Calculations on Ta2NbN3 (space group P-6, No. 174) with MACE-MPA-0 (machine-learned potential) yield a C44 of 95.96 GPa. Calculations on a neutral Cu vacancy (V_Cu) (5-fold site) in SrCu2Sb2 (space group P4/nmm, No. 129) (30-atom host supercell, chemical potentials taken from the elemental phases) with GGA-PBEsol yield an E_f of 0.3 eV. Calculations on a neutral Ag vacancy (V_Ag) in AgGaO2 (silver gallium oxide) (space group P3m1, No. 156) (36-atom host supercell, chemical potentials taken from the elemental phases) with SevenNet-l3i5 (machine-learned potential) yield an E_f of 0.6 eV. Calculations on Zn substituting for Cu in CuP2 (space group P21/c) (1 in 8) with LAK (remark: doubtful: it includes the strain energy of another functional's geometry) yield a substitution energy of 1.0 eV. With GGA-PBEsol, we obtain for the (001) surface of Ni3In2Bi2 (space group C2/m) (5.1 Å film) a vacuum work function of 4.2 eV. With LDA, we obtain for a Cu-for-Be substitution (Cu_Be) in Be3P2 (beryllium phosphide) (space group Ia-3, No. 206) (1 of 24 replaced) (remark: doubtful: it includes the strain energy of another functional's geometry) a substitution energy of 0.4 eV. Calculations on the (001) surface of PdTe2 (space group Pa-3) (6.6 Å film) with GGA-PBEsol yield a mean nearest-neighbor separation of 2.679 angstrom, a slab thickness d between the centres of the outermost atoms of 5.074 angstrom and a shortest interatomic contact of 2.677 angstrom. Calculations on a (11-20)-oriented surface of Pb3Sn2S2Se3 (space group R-3m, No. 166) (t_film = 4.3 Å) with GGA-PBEsol yield an EA of 3.4 eV. With GGA-PBE, we obtain for a Sn-for-Sb substitution (Sn_Sb) in In2SbBi (space group P4mm, No. 99) (doped with 12.5% tin) a length of lattice vector a of 4.929 angstrom, a cell parameter along the c axis of 4.936 angstrom, a ⟨d⟩ from the doped site to its 4 NNs of 3.188 angstrom and a relative change in volume per atom of -0.481 %. With PBE+D3, we obtain for a 2D sheet of In2SeS (space group Pm, No. 6) (layer count 1) an electron band mass of 0.21 m_e. With GGA-PBE, we obtain for a Co-for-Fe substitution (Co_Fe) (site 2 of 2) in Fe2S3O12 (space group R-3, No. 148) (1 of 4 replaced) a net μ_spin per cell of 19 μ_B and a maximum spin magnetic moment on a single atom of 4.037 μ_B. Calculations on Ge4TeSe3 (space group R3m, No. 160) with GGA-PBE yield an electron band mass of 0.31 m_e. With PET-MAD-S 1.6 (machine-learned potential), we obtain for PtPdSi2 (space group P21/m, No. 11) (remark: without LO-TO splitting) a maximum zone-center phonon frequency (no LO-TO splitting) of 381 cm^-1. Calculations on a Mo-for-Si substitution (Mo_Si) (site 2 of 5) in SiC (silicon carbide) (space group P3m1, No. 156) (1 of 20 replaced) with GGA-PBE (remark: doubtful: it includes the strain energy of another functional's geometry) yield a substitution energy of 4.0 eV. With GGA-PBEsol, we obtain for a (001)-oriented surface of stranskiite (CuZn2As2O8) (t_film = 18.8 Å) an ionization potential of 7.1 eV. Calculations on a C-for-N substitution (C_N) in Li5NCl2 (space group R-3m, No. 166) (1 of 4 replaced) with GGA-PBEsol yield a substitution energy of 4.0 eV.